Simulation summary

| formula | symmetry | system | functional | remark | result |
|---|---|---|---|---|---|
| Zn7FeScO10 | R3m | - | LDA+U, by the generalised Bloch theorem | - | spin-spiral period length 2π/q via the generalized Bloch theorem (GBT) 10 angstrom |
| ZrTaV2Se6 | R3 | - | r²SCAN+rVV10 | - | calculated electronic band gap 0.0 eV |
| BaFe2GeSe6 | P1 | - | r²SCAN+rVV10 | - | maximum local magnetic moment 3.42 μB; saturation magnetic polarisation Js 0.00 T; energy of the lowest non-ferromagnetic order relative to the ferromagnetic state -339 meV per magnetic atom |
| RuV2O5 | P2/c | - | r²SCAN+U | - | cell volume per atom 10 Å^3/atom |
| Li5MgSbTe2 | P-3m1 | - | r²SCAN+rVV10 | - | density 3.45 g/cm3; energy above the lowest-energy combination of other phases 4 meV atom⁻¹; crystal binding energy relative to isolated atoms 2.98 eV atom⁻¹ |
| Sr3BiO5 | P1 | - | r2SCAN meta-GGA | - | density 5.60 g/cm3; energy above the lowest-energy combination of other phases 119 meV atom⁻¹; crystal binding energy relative to isolated atoms 4.76 eV atom⁻¹ |
| Ag2Hg2GeO5 | C2 | - | r2SCAN meta-GGA | - | cell volume per atom 15 Å^3/atom |
| defect chalcopyrite ZnGa2Se4 | I-4 | (103) surface | r2SCAN meta-GGA | - | surface energy per unit area 0.5 J m-2 |
| SmMgAu4Al5 | I-4m2 | - | DFT (PBEsol) | - | cell volume per atom 19 Å^3/atom |
| GeReS3 | P1 | - | HSE06 hybrid DFT | - | calculated electronic band gap 1.6 eV |
| triclinic bismuth nickel oxide | - | - | r²SCAN+U+rVV10 | - | magnetic moment 0.0 μB per atom |
| Ni3Cu3Te | P6_3/mmc | - | r2SCAN meta-GGA | the magnetic order is undecided | maximum local magnetic moment 0.40 μB; saturation magnetic polarisation Js 0.09 T; modulus of the electron spin polarization P(EF) 21 %; energy of the lowest non-ferromagnetic order relative to the ferromagnetic state 3 meV per magnetic atom |
| BiGeS4 | I-42m | - | r²SCAN+rVV10 | - | magnetic moment 0.0 μB per atom |
| Ac2NI3 | C2/m | - | G0W0 with the Bethe-Salpeter equation (from r²SCAN) | - | energy of the lowest-lying direct excitonic state at the G₀W₀+BSE level 2.10 eV; calculated exciton binding energy included in the optical gap 0.63 eV |
| Ca2TiGeO6 | P2_1/c | - | HSE06 hybrid DFT | - | calculated minimum direct energy gap 4.87 eV |
| Au2SbI | P-3m1 | - | r²SCAN+rVV10 | - | ΔHf 0.2 eV atom⁻¹ |